According to DFT-r2SCAN, an O atom (bonded to 1 In and 2 Ga; 2.62 Å from the defect) at interstitial H (charge -1; as H on metal; nearest metals In at 1.8 Å, Ga at 2.5 Å, Ga at 2.7 Å, Ga at 2.9 Å and Ga at 3.0 Å) in indium gallium oxide (amorphous, 1 In per 5 Ga) (remark: such values missed their lab check; a learned potential made the glass; usually not the lowest form at this charge) has a C_Q (e²qQ/h) of ¹⁷O of 5.44 MHz and an asymmetry parameter η of the electric field gradient tensor of 0.61.
At the DFT-r2SCAN level, cubic Co-Al compound CoAl (Pm-3m, #221) ([100] tensile deformation with full transverse and shear relaxation) (remark: run without spin, though a magnetic state lies lower at the highest stress; past the first instability in r2SCAN) shows an energy relative to the unstrained structure at 57.5% tensile strain of 941.4 meV atom⁻¹, an energy relative to the unstrained structure at 60% tensile strain of 1007.8 meV atom⁻¹, an energy relative to the unstrained structure at 62.5% tensile strain of 1074.5 meV atom⁻¹, an energy relative to the unstrained structure at 65% tensile strain of 1140.9 meV atom⁻¹, an energy relative to the unstrained structure at 67.5% tensile strain of 1206.7 meV atom⁻¹ and an energy relative to the unstrained structure at 70% tensile strain of 1271.6 meV atom⁻¹.